{"compound": "CuHg2BS4", "space_group": "I-4", "system": "(100) surface, 10.9 Å film", "method": "PBEsol", "E_vac − E_CBM [eV]": 5.1}
{"compound": "Ba1 Cu1 La1 S3", "space_group": "P21/m", "system": "(010) surface, 6.1 Å slab", "method": "AM05", "E_vac − E_CBM [eV]": 2.5}
{"compound": "Ga4 N1 P3", "space_group": "P3m1", "system": "(11-20) surface, 7.4 Å slab", "method": "PBEsol", "E_vac − E_CBM [eV]": 4.0}
{"compound": "S2 Se4 Sn3", "space_group": "C2/m", "system": "ultrathin sheet, number of layers: 1", "method": "HSE06@PBE", "E_vac − E_CBM [eV]": 5.0}
{"compound": "I2 O1 Ta1", "space_group": "C2/m", "system": "ultrathin sheet, 2-layer stack", "method": "HISS", "E_vac − E_CBM [eV]": 3.7}
{"compound": "Cu1 O1 Se1 Y1", "space_group": "P4/nmm", "system": "(100) surface, 5.8 Å slab", "method": "PBEsol", "E_vac − E_CBM [eV]": 2.9}
{"compound": "Nb4GeSe8", "space_group": "F-43m", "system": "(001) surface, 10.4 Å film", "method": "r²SCAN", "E_vac − E_CBM [eV]": 4.6}
{"compound": "Al2 Ga1 P3", "space_group": "P31m", "system": "(10-10) surface, 17.3 Å slab", "method": "r²SCAN", "E_vac − E_CBM [eV]": 3.8}
{"compound": "AgBi3O4Br2", "space_group": "Amm2", "system": "(110) surface, 7.8 Å film", "method": "HSE12", "E_vac − E_CBM [eV]": 2.9}
{"compound": "Hf1 Te1", "system": "(11-20)-cut slab, thickness ≈ 7 Å, Se substituted for the outermost Te", "method": "rev-vdW-DF2", "E_vac − E_CBM [eV]": 3.7}
{"compound": "Mg1 Sn1 Sr1", "space_group": "Pnma", "system": "(010) surface, 7.3 Å slab", "method": "HSEsol", "E_vac − E_CBM [eV]": 3.5}
{"compound": "Cd1 Cs1 Li1 O2", "space_group": "P-1", "system": "(010) surface, 11.2 Å slab", "method": "SCAN+rVV10", "E_vac − E_CBM [eV]": 2.1}
{"compound": "Ag1 Br1 O2 Sr2", "space_group": "R-3m", "system": "(11-20) surface, 6.0 Å slab", "method": "HSE12s", "E_vac − E_CBM [eV]": 1.6}
{"compound": "Cs2PoI6", "space_group": "Fm-3m", "system": "(111) surface, 6.8 Å film", "method": "PBEsol", "E_vac − E_CBM [eV]": 4.0}
{"compound": "Al2 In2 P1 Sb3", "space_group": "Cm", "system": "(010) surface, 10.9 Å slab", "method": "PBEsol", "E_vac − E_CBM [eV]": 4.3}
{"compound": "Cd4 S3 Te1", "space_group": "R3m", "system": "(11-20) surface, 6.3 Å slab", "method": "HSE06", "E_vac − E_CBM [eV]": 3.7}
{"compound": "Ag2TeS3", "space_group": "Cc", "system": "(010) surface, 17.0 Å film", "method": "HSE06", "E_vac − E_CBM [eV]": 3.3}
{"compound": "Al2 Se5", "space_group": "C2/m", "system": "ultrathin sheet, 2-layer stack", "method": "rVV10", "E_vac − E_CBM [eV]": 4.2}
{"compound": "Ba2 F6 Mg1", "space_group": "I4/mmm", "system": "(100) surface, 4.0 Å slab", "method": "HSE12s+SOC", "E_vac − E_CBM [eV]": 1.2}
{"compound": "Al1 Na1 Se2", "space_group": "C2/m", "system": "(001) surface, 11.3 Å slab", "method": "HSE06", "E_vac − E_CBM [eV]": 3.2}
{"compound": "Ga3PAs2", "space_group": "Cmc21", "system": "(110) surface, 11.6 Å film", "method": "optB88-vdW", "E_vac − E_CBM [eV]": 3.8}
{"compound": "Cd1 Ga1 Sb1 Se1", "space_group": "R3m", "system": "(11-20) surface, 19.4 Å slab", "method": "HSE06", "E_vac − E_CBM [eV]": 3.9}
{"compound": "In1 Sc1 Se3 Zn1", "space_group": "P21/m", "system": "(100) surface, 14.6 Å slab", "method": "r²SCAN", "E_vac − E_CBM [eV]": 3.8}
{"compound": "Ag2GeSTe2", "space_group": "Cmc21", "system": "(100) surface, 6.5 Å film", "method": "PBEsol", "E_vac − E_CBM [eV]": 4.4}
{"compound": "Cl1 Fe1 Mo1 O4", "space_group": "P4/nmm", "system": "ultrathin sheet, number of layers: 1", "method": "PBEsol+SOC", "remark": "not the ground state", "E_vac − E_CBM [eV]": 6.8}
{"compound": "Ga4AlN3P2", "space_group": "C2", "system": "(100) surface, 3.8 Å film", "method": "HSE06", "E_vac − E_CBM [eV]": 4.5}
{"compound": "Ag1 Ba1 F1 Se1", "space_group": "P4/nmm", "system": "(100) surface, 8.6 Å slab", "method": "PBEsol", "E_vac − E_CBM [eV]": 2.5}
{"compound": "Al3 O6 Y1", "system": "(100)-cut slab, ca. 10 Å thick, in the ordered crystal's own setting", "method": "HISS", "E_vac − E_CBM [eV]": 1.8}
{"compound": "Bi2SeO6", "space_group": "Ccce", "system": "(110) surface, 10.7 Å film", "method": "HISS+SOC", "E_vac − E_CBM [eV]": 3.8}
{"compound": "SrCa4O5", "space_group": "C2/m", "system": "(010) surface, 6.8 Å film", "method": "r²SCAN", "E_vac − E_CBM [eV]": 1.1}
{"compound": "Cu2 Hf1 Se2 Te1", "space_group": "C2/m", "system": "(110) surface, 11.5 Å slab", "method": "vdW-DF2", "E_vac − E_CBM [eV]": 4.7}
{"compound": "Al1 Cd1 S1 Sb1", "space_group": "R3m", "system": "(11-20) surface, 4.3 Å slab", "method": "PBEsol", "E_vac − E_CBM [eV]": 3.4}